First-principles data

## tetragonal (P42/nmc) Hf0.5Zr0.5O2:Sc with Sc at a cation-site fraction of 6.25% and compensating V_O at an O-site fraction of 1.56%, clamped to the polar phase's (111) plane at +1% biaxial strain, in its own lowest orientation, one quasi-random Hf15Zr15Sc2O63 cell
DFT (LDA) results
remark: not checked against measurements
shortest axis of the pseudocubic unit cell: 5.039 angstrom
second-longest pseudocubic lattice parameter: 5.042 angstrom
pseudocubic long-axis length: 5.113 angstrom

## tetragonal P42/nmc Hf0.5Zr0.5O2 with Ti substituting 6.25% of the cations, clamped to the polar phase's (111) plane at -2% biaxial strain, in its own lowest orientation, one quasi-random Hf15Zr15Ti2O64 cell
DFT (LDA) results
remark: not checked against measurements; the tetragonal cell is distorted, and is tetragonal only on average
shortest axis of the pseudocubic unit cell: 5.025 angstrom
second-longest pseudocubic lattice parameter: 5.049 angstrom
pseudocubic long-axis length: 5.164 angstrom

## tetragonal (P42/nmc) Hf0.5Zr0.5O2 with La on 6.25% of the cation sites and Ta on 6.25% of the cation sites, stress-free, one quasi-random Hf14Zr14La2Ta2O64 cell
DFT (LDA) results
remark: not checked against measurements
shortest axis of the pseudocubic unit cell: 5.051 angstrom
second-longest pseudocubic lattice parameter: 5.065 angstrom
pseudocubic long-axis length: 5.131 angstrom

## P21/c ZrO2 with 3.12% of the cations replaced by Ba and 6.25% by Ta, stress-free, one quasi-random Zr29Ta2BaO64 cell
hybrid DFT (HSE06) results
remark: not checked against measurements
shortest axis of the pseudocubic unit cell: 5.167 angstrom
second-longest pseudocubic lattice parameter: 5.213 angstrom
pseudocubic long-axis length: 5.330 angstrom

## tetragonal (P42/nmc) Hf0.5Zr0.5O2:Ba with Ba at a cation-site fraction of 3.12% and compensating V_O at an O-site fraction of 1.56%, clamped to the polar phase's (001) plane at -2% biaxial strain, in its own lowest orientation, one quasi-random Zr16Hf15BaO63 cell
DFT (LDA) results
remark: not checked against measurements; the tetragonal cell is distorted, and is tetragonal only on average
shortest axis of the pseudocubic unit cell: 4.899 angstrom
second-longest pseudocubic lattice parameter: 5.113 angstrom
pseudocubic long-axis length: 5.129 angstrom

## Fe-substituted m-phase Hf0.5Zr0.5O2 (P21/c) with a Fe cation fraction of 12.5% and a compensating O-vacancy fraction of 3.12%, stress-free, one quasi-random Hf14Zr14Fe4O62 cell
DFT (LDA) results
remark: not checked against measurements
shortest axis of the pseudocubic unit cell: 5.058 angstrom
second-longest pseudocubic lattice parameter: 5.120 angstrom
pseudocubic long-axis length: 5.236 angstrom

## antipolar Pbca polymorph of ZrO2 co-substituted with lanthanum (6.25% of metal sites) and titanium (3.12% of metal sites) and compensated by oxygen vacancies (1.56% of oxygen sites), stress-free, one quasi-random Zr29La2TiO63 cell
DFT-PBEsol results
remark: not checked against measurements
shortest axis of the pseudocubic unit cell: 5.045 angstrom
second-longest pseudocubic lattice parameter: 5.108 angstrom
pseudocubic long-axis length: 5.262 angstrom

## antipolar Pbca-HfO2 with 3.12% of the host cations replaced by aluminum and 3.12% by niobium, stress-free, one quasi-random Hf30AlNbO64 cell
DFT (LDA) results
remark: not checked against measurements
shortest axis of the pseudocubic unit cell: 4.937 angstrom
second-longest pseudocubic lattice parameter: 4.989 angstrom
pseudocubic long-axis length: 5.159 angstrom

## tetragonal P42/nmc ZrO2 with Sn substituting 3.12% of the cations, stress-free, one quasi-random Zr31SnO64 cell
r²SCAN+rVV10 results
remark: not checked against measurements
shortest axis of the pseudocubic unit cell: 5.082 angstrom
second-longest pseudocubic lattice parameter: 5.082 angstrom
pseudocubic long-axis length: 5.208 angstrom

## monoclinic (P21/c) ZrO2 with uncompensated vacancies on 3.12% of the O sites, stress-free, Zr32O62 cell
DFT (r2SCAN) results
remark: not checked against measurements
shortest axis of the pseudocubic unit cell: 5.150 angstrom
second-longest pseudocubic lattice parameter: 5.225 angstrom
pseudocubic long-axis length: 5.319 angstrom

## tetragonal P42/nmc ZrO2 with Si substituting 6.25% of the cations, stress-free, one quasi-random Zr30Si2O64 cell
hybrid DFT (HSE06) results
remark: not checked against measurements; the tetragonal cell is distorted, and is tetragonal only on average
shortest axis of the pseudocubic unit cell: 5.054 angstrom
second-longest pseudocubic lattice parameter: 5.067 angstrom
pseudocubic long-axis length: 5.210 angstrom

## tetragonal (P42/nmc) HfO2:Ba with Ba at a cation-site fraction of 6.25% and compensating V_O at an O-site fraction of 3.12%, clamped to the polar phase's (001) plane at 0% biaxial strain, in its own lowest orientation, one quasi-random Hf30Ba2O62 cell
DFT (r2SCAN) results
remark: not checked against measurements; the tetragonal cell is distorted, and is tetragonal only on average
shortest axis of the pseudocubic unit cell: 5.030 angstrom
second-longest pseudocubic lattice parameter: 5.120 angstrom
pseudocubic long-axis length: 5.295 angstrom

## Ge-doped monoclinic ZrO2 (P21/c) with 6.25% of cation sites substituted, clamped to the polar phase's (001) plane at +3% biaxial strain, in its own lowest orientation, one quasi-random Zr30Ge2O64 cell
DFT (r2SCAN) results
remark: not checked against measurements
shortest axis of the pseudocubic unit cell: 5.097 angstrom
second-longest pseudocubic lattice parameter: 5.205 angstrom
pseudocubic long-axis length: 5.478 angstrom

## HfO2 (polar orthorhombic Pca2₁) doped with Ba on 3.12% of the cation sublattice and charge-balanced by vacancies on 1.56% of O sites, clamped to the polar phase's (111) plane at -3% biaxial strain, in its own lowest orientation, one quasi-random Hf31BaO63 cell
DFT (LDA) results
remark: not checked against measurements
shortest axis of the pseudocubic unit cell: 4.926 angstrom
second-longest pseudocubic lattice parameter: 4.966 angstrom
pseudocubic long-axis length: 5.136 angstrom

## monoclinic Hf0.5Zr0.5O2 of space group P21/c doped with Al (6.25% of cation sites) and Ce (3.12% of cation sites), compensated by vacancies on 1.56% of O sites, stress-free, one quasi-random Zr15Hf14Al2CeO63 cell
hybrid DFT (HSE06) results
remark: not checked against measurements
shortest axis of the pseudocubic unit cell: 5.137 angstrom
second-longest pseudocubic lattice parameter: 5.165 angstrom
pseudocubic long-axis length: 5.299 angstrom

## Y-substituted m-phase HfO2 (P21/c) with an Y cation fraction of 6.25% and a compensating O-vacancy fraction of 1.56%, clamped to the polar phase's (001) plane at -3% biaxial strain, in its own lowest orientation, one quasi-random Hf30Y2O63 cell
DFT-PBEsol results
remark: not checked against measurements
shortest axis of the pseudocubic unit cell: 4.882 angstrom
second-longest pseudocubic lattice parameter: 5.084 angstrom
pseudocubic long-axis length: 5.408 angstrom

## La-substituted m-phase Hf0.5Zr0.5O2 (P21/c) with a La cation fraction of 6.25% and a compensating O-vacancy fraction of 1.56%, clamped to the polar phase's (111) plane at -3% biaxial strain, in its own lowest orientation, one quasi-random Hf15Zr15La2O63 cell
DFT-PBEsol results
remark: not checked against measurements
shortest axis of the pseudocubic unit cell: 5.100 angstrom
second-longest pseudocubic lattice parameter: 5.153 angstrom
pseudocubic long-axis length: 5.264 angstrom

## yttrium and fluorine co-doped monoclinic Hf0.5Zr0.5O2 (P21/c) with cation-site and anion-site dopant fractions of 6.25% and 3.12% respectively, stress-free, one quasi-random Hf15Zr15Y2O62F2 cell
DFT-PBEsol results
remark: not checked against measurements
shortest axis of the pseudocubic unit cell: 5.145 angstrom
second-longest pseudocubic lattice parameter: 5.201 angstrom
pseudocubic long-axis length: 5.309 angstrom

## tetragonal (P42/nmc) Hf0.5Zr0.5O2:Lu with Lu at a cation-site fraction of 6.25% and compensating V_O at an O-site fraction of 1.56%, stress-free, one quasi-random Hf15Zr15Lu2O63 cell
DFT (r2SCAN) results
remark: not checked against measurements
shortest axis of the pseudocubic unit cell: 5.087 angstrom
second-longest pseudocubic lattice parameter: 5.092 angstrom
pseudocubic long-axis length: 5.188 angstrom

## Gd-substituted m-phase ZrO2 (P21/c) with a Gd cation fraction of 18.8% and a compensating O-vacancy fraction of 4.69%, stress-free, one quasi-random Zr26Gd6O61 cell
hybrid DFT (HSE06) results
remark: not checked against measurements
shortest axis of the pseudocubic unit cell: 5.229 angstrom
second-longest pseudocubic lattice parameter: 5.241 angstrom
pseudocubic long-axis length: 5.366 angstrom

## Cd:HfO2 in the non-polar Pbcn phase, with Cd on 9.38% of cation sites and compensating V_O on 4.69% of O sites, stress-free, one quasi-random Hf29Cd3O61 cell
DFT (r2SCAN) results
remark: not checked against measurements
shortest axis of the pseudocubic unit cell: 4.923 angstrom
second-longest pseudocubic lattice parameter: 5.268 angstrom
pseudocubic long-axis length: 5.756 angstrom

## antipolar orthorhombic Pbca Hf0.5Zr0.5O2 with an aluminum cation fraction of 18.8% and a compensating oxygen-vacancy concentration of 4.69% of O sites, stress-free, one quasi-random Hf13Zr13Al6O61 cell
DFT (LDA) results
remark: not checked against measurements
shortest axis of the pseudocubic unit cell: 4.952 angstrom
second-longest pseudocubic lattice parameter: 4.969 angstrom
pseudocubic long-axis length: 5.093 angstrom

## tetragonal polymorph of ZrO2 (P42/nmc) with 12.5% of its cation sites taken by Y and 6.25% by W, stress-free, one quasi-random Zr26Y4W2O64 cell
r²SCAN+rVV10 results
remark: not checked against measurements; the tetragonal cell is distorted, and is tetragonal only on average
shortest axis of the pseudocubic unit cell: 5.107 angstrom
second-longest pseudocubic lattice parameter: 5.131 angstrom
pseudocubic long-axis length: 5.228 angstrom

## monoclinic (P21/c) HfO2 with In on 18.8% of the cation sites and compensating vacancies on 4.69% of the O sites, stress-free, one quasi-random Hf26In6O61 cell
DFT (r2SCAN) results
remark: not checked against measurements
shortest axis of the pseudocubic unit cell: 5.161 angstrom
second-longest pseudocubic lattice parameter: 5.172 angstrom
pseudocubic long-axis length: 5.313 angstrom

## tetragonal (P42/nmc) ZrO2 with Sr on 3.12% of the cation sites and compensating vacancies on 1.56% of the O sites, clamped to the polar phase's (111) plane at -2% biaxial strain, in its own lowest orientation, one quasi-random Zr31SrO63 cell
r²SCAN+rVV10 results
remark: not checked against measurements
shortest axis of the pseudocubic unit cell: 5.093 angstrom
second-longest pseudocubic lattice parameter: 5.096 angstrom
pseudocubic long-axis length: 5.209 angstrom

## tetragonal (P42/nmc) Hf0.5Zr0.5O2 with Se on 3.12% of the anion sites, stress-free, one quasi-random Hf16Zr16O62Se2 cell
DFT (LDA) results
remark: not checked against measurements; the tetragonal cell is distorted, and is tetragonal only on average
shortest axis of the pseudocubic unit cell: 5.074 angstrom
second-longest pseudocubic lattice parameter: 5.097 angstrom
pseudocubic long-axis length: 5.201 angstrom

## non-polar orthorhombic (Pbcn) HfO2 with Ti on 3.12% of the cation sites, stress-free, one quasi-random Hf31TiO64 cell
r²SCAN+rVV10 results
remark: not checked against measurements
shortest axis of the pseudocubic unit cell: 4.891 angstrom
second-longest pseudocubic lattice parameter: 5.193 angstrom
pseudocubic long-axis length: 5.706 angstrom

## Al-substituted m-phase HfO2 (P21/c) with an Al cation fraction of 12.5% and a compensating O-vacancy fraction of 3.12%, stress-free, one quasi-random Hf28Al4O62 cell
DFT-PBEsol results
remark: not checked against measurements
shortest axis of the pseudocubic unit cell: 5.029 angstrom
second-longest pseudocubic lattice parameter: 5.142 angstrom
pseudocubic long-axis length: 5.214 angstrom

## Sm-substituted m-phase Hf0.5Zr0.5O2 (P21/c) with a Sm cation fraction of 6.25% and a compensating O-vacancy fraction of 1.56%, stress-free, one quasi-random Hf15Zr15Sm2O63 cell
hybrid DFT (HSE06) results
remark: not checked against measurements
shortest axis of the pseudocubic unit cell: 5.180 angstrom
second-longest pseudocubic lattice parameter: 5.201 angstrom
pseudocubic long-axis length: 5.345 angstrom

## monoclinic (P21/c) HfO2 with Sn on 6.25% of the cation sites, clamped to the polar phase's (111) plane at +2% biaxial strain, in its own lowest orientation, one quasi-random Hf30Sn2O64 cell
r²SCAN+rVV10 results
remark: not checked against measurements
shortest axis of the pseudocubic unit cell: 4.935 angstrom
second-longest pseudocubic lattice parameter: 5.100 angstrom
pseudocubic long-axis length: 5.294 angstrom

## monoclinic Hf0.5Zr0.5O2 of space group P21/c doped with Al (6.25% of cation sites) and Y (6.25% of cation sites), compensated by vacancies on 3.12% of O sites, stress-free, one quasi-random Hf14Zr14Al2Y2O62 cell
r²SCAN+rVV10 results
remark: not checked against measurements
shortest axis of the pseudocubic unit cell: 5.141 angstrom
second-longest pseudocubic lattice parameter: 5.186 angstrom
pseudocubic long-axis length: 5.277 angstrom

## monoclinic Hf0.5Zr0.5O2 (P21/c), stress-free, one quasi-random Hf16Zr16O64 cell
DFT (LDA) results
shortest axis of the pseudocubic unit cell: 5.067 angstrom
second-longest pseudocubic lattice parameter: 5.161 angstrom
pseudocubic long-axis length: 5.228 angstrom